Calculated properties

nickel cobalt sulfide (Ni2CoS6) (Pbca), temperature: 300 | r²SCAN | relative weight of four-phonon processes in the scattering of heat-conducting phonons at 300 K (r2SCAN Boltzmann transport): 6.0 % | phonon MFP at 50% of cumulative κ_L at 300 K from the Boltzmann transport equation with r2SCAN: 33.5 nm
Mg2ZrCrC2N2 (P63/mmc), temperature: 300 | r²SCAN | relative weight of four-phonon processes in the scattering of heat-conducting phonons at 300 K (r2SCAN Boltzmann transport): 5.3 % | phonon MFP at 50% of cumulative κ_L at 300 K from the Boltzmann transport equation with r2SCAN: 22.0 nm